r²SCAN+rVV10 on rescaled rev-vdW-DF2 geometries gives tantalum substituting for a single silicon atom 3.1 Å beneath the nickel-terminated (100) surface of delta-Ni2Si (b < a < c setting) (remark: the same calculation in rev-vdW-DF2 missed its lab check on pure metals; reference state: metastable, as a structure with a displaced host atom lies lower) a segregation energy ΔE_seg referenced to a like site 3.5 Å beneath the surface (negative values favour this site) of -0.05 eV.